In2YAlN4 (space group I-42m, No. 121) by vdW-DF-cx (remark: doubtful) => hole conductivity effective mass (directional harmonic mean) 1.711 m₀
InAlN2 (space group P3m1, No. 156), constrained to the InGaN2 lattice by SevenNet-0 (machine-learned potential) => lowest zone-centre optic mode frequency (negative when imaginary) 152.2 cm⁻¹
Ga8SeS7 (space group P3m1) by PET-OMAD-S+D3(BJ) (machine-learned potential) => lowest zone-centre optic mode frequency (negative when imaginary) 17.55 cm⁻¹
Sc5Al2P7 (space group C2/m), +2% biaxial strain in the (010) plane by GGA-PBEsol => D(E) averaged from about 0.4 eV below to about 0.4 eV above E_F 0.173 states/eV per atom, strain energy E_s 9.951 meV/atom, mean in-plane stress σ_∥ (positive = tensile) 4.395 GPa